Computed values

WC predicts that monoclinic BaPb$_7$Si$_4$O$_{16}$ in #6 (remark: doubtful: it includes the strain energy of another functional's geometry) has an enthalpy of formation of -2.03 eV per atom.

DFT (PBEsol) predicts that orthorhombic Th$_2$Al$_2$C$_3$ in #58 has an enthalpy of formation of -0.37 eV per atom.

DFT (PBEsol) gives hexagonal CoMoAs$_2$ in #194 an enthalpy of formation of -0.34 eV per atom.

DFT (r2SCAN) predicts that CuAgCd4Ga2Se8 in Pm has an enthalpy of formation of -0.64 eV per atom.

SevenNet-0 (machine-learned potential) predicts that orthorhombic TaMo$_5$W$_3$ in #44 has an enthalpy of formation of -0.10 eV per atom.

SevenNet-l3i5 (machine-learned potential) gives tetragonal ScPtCu in #107 an enthalpy of formation of -0.78 eV per atom.

DFT (PBEsol) predicts that monoclinic Pb$_3$Sn$_2$S$_5$ in #12 (remark: doubtful: it relaxed to a cell whose proportions differ from the given one's by over 8%) has an enthalpy of formation of -0.51 eV per atom.

DFT (LDA) predicts that Mg5Zn4Al4 in I4/m (remark: doubtful: it includes the strain energy of another functional's geometry) has an enthalpy of formation of -0.02 eV per atom.